DFT results

2H delafossite AuAlO$_{2}$, +1% biaxial strain parallel to (0001) by GGA-PBEsol -> average electron effective mass 0.54 m_0
4H-ZnS, (0001) biaxial strain, ε$_{∥}$ = +1.5%, ε$_{⊥}$ = 0 by DFT-LDA -> average electron effective mass 0.16 m_0 [experiment: unstrained ZnS (phase not stated): electron mass = 0.28 m_e (at Γ)]
defect chalcopyrite CdAl$_{2}$Te$_{4}$, (001) biaxial strain, ε$_{∥}$ = +3%, ε$_{⊥}$ = 0 by RPBE+D3 -> average electron effective mass 0.20 m_0
vacancy-ordered double perovskite Cs$_{2}$SnCl$_{6}$ by GGA-PBE -> average electron effective mass 0.68 m_0
K1 O6 Sc1 Zr2 (space group Amm2), using the KScTi$_{2}$O$_{6}$ cell parameters by GGA-PBEsol (remark: doubtful) -> average electron effective mass 1.55 m_0
Mg1 O4 Zn3 (space group Cm) by PW91 -> average electron effective mass 0.21 m_0
As1 O6 Pb2 V1 (space group Amm2) by SCAN (remark: doubtful) -> average electron effective mass 2.33 m_0
Ge1 S4 Si1 (space group I-4) by LDA (VWN) -> average electron effective mass 1.01 m_0
Ba1 Sb2 Te4, two-dimensional (2D) nanosheet, using the PbSb$_{2}$Te$_{4}$ cell parameters by r2SCAN meta-GGA -> average electron effective mass 0.14 m_0
Cd1 O4 Sc2 (space group Fd-3m) by DFT-LDA -> average electron effective mass 0.35 m_0
Cd1 Sn1 Te4 Tl2 (space group I-42m), uniaxial strain ∥ [110]: +1.5% by MS2 (remark: doubtful) -> average electron effective mass 0.20 m_0
Cu1 Li1 O1 (space group Cmme) by GGA-PBE -> average electron effective mass 0.53 m_0
Sc3AlO6 (space group Cm), on the lattice of Ga3AlO6 by GGA-PBEsol (remark: doubtful) -> average electron effective mass 1.66 m_0
KLaHf2O6 (space group Pmm2) by r2SCAN meta-GGA -> average electron effective mass 0.67 m_0
S3 Se1 Te1 Zn5 (space group Imm2) by GGA-PBEsol -> average electron effective mass 0.13 m_0
Ge1 O8 Ti1 Zr2 (space group Pmm2) by mBJ -> average electron effective mass 0.99 m_0
In1 N2 Sc1 (space group P4/mmm) by RPBE -> average electron effective mass 0.09 m_0
Ge3 N8 Si3 (space group Pm) by GGA-PBE -> average electron effective mass 0.36 m_0
C7 Sn1 (space group P-43m) by DFT-LDA -> average electron effective mass 0.48 m_0
InGa2AlO6 (space group Cm) by GGA-PBEsol -> average electron effective mass 0.26 m_0
Tl2CsScF6 (space group I4/m) by GGA-PBEsol -> average electron effective mass 0.53 m_0
Cl1 Hg1 I1 (space group P-4m2), +1.5% [100]/[001] shear strain by PBE+D3(BJ) -> average electron effective mass 0.19 m_0
F4 K2 Pb1 (space group I4/mmm) by GGA-PBEsol -> average electron effective mass 1.04 m_0
Fe2 O9 Se3 (space group P6$_{3}$/m), uniaxial strain ∥ [0001]: +3%, transverse dimensions constant by r2SCAN meta-GGA (remark: not the ground state) -> average electron effective mass 1.91 m_0